First-principles data

According to HSE06//r2SCAN+rVV10, the TiO2-terminated (001) surface of tetragonal SrTiO3, bare before adsorbing 7.4 HF per nm² (1.21 nm² cell) (remark: a rebuilt layer, which a real surface needn't reach) has a valence band maximum of the slab's upper half relative to vacuum of -7.19 eV and an E_LUMO − E_vac for the upper half of the slab of -3.65 eV.

At the HSE06//r2SCAN+rVV10 level, Cl/β-Si3N4(0001) (reconstructed, no other adsorbates, Cl coverage 4.0 nm⁻²) (1.50 nm² cell) (remark: a rebuilt layer, which a real surface needn't reach) shows a valence band maximum of the slab's upper half relative to vacuum of -6.53 eV and an E_LUMO − E_vac for the upper half of the slab of -4.14 eV.